Simulation summary

crystal & space group & case & theory & result \\
\hline
(10-11)-oriented AlSrSiH surface & P3m1 & H-terminated, with Al beneath and, on the other side, Si-terminated, with Sr beneath & r²SCAN & mean surface energy 1.23 J/m²; mean tensile surface stress averaged over directions 0.4 N/m \\
MoCu2Se4 & I-42m & - & r2SCAN+rVV10 & exfoliation energy 21.0 meV/Å²; exfoliation energy 91 meV/atom; layer ionisation energy 5.44 eV; layer electron affinity 4.36 eV \\